Computed values

formula	symmetry	case	functional	result
La1 Si3 Ta1	-	slab model of the (11$\bar{2}$0) surface, about 9 Å thick (on the ordered crystal's own axes), with Ge for the outermost Si	DFT (PBEsol)	average distance from each atom to its closest neighbor 2.597 Å; height difference Δz between the highest and lowest atoms 8.862 Å; distance from a substituted site to the nearest host atom in the film 2.499 Å
SrCa2Cu9	C2/m	(100) surface, 4.2 Å film	r2SCAN meta-GGA	average distance from each atom to its closest neighbor 2.553 Å; film thickness t from the outermost nuclear positions 3.065 Å; shortest interatomic distance 2.401 Å
Co5Ag3	Imm2	(100) surface, 3.9 Å film	DFT (PBEsol)	average distance from each atom to its closest neighbor 2.374 Å; film thickness t from the outermost nuclear positions 3.046 Å; shortest interatomic distance 2.119 Å
hexagonal Cu1 In1	P6/mmm	(10$\bar{1}$0) facet, 6.1 Å film	r2SCAN meta-GGA	average distance from each atom to its closest neighbor 2.573 Å; film thickness t from the outermost nuclear positions 4.831 Å; shortest interatomic distance 2.500 Å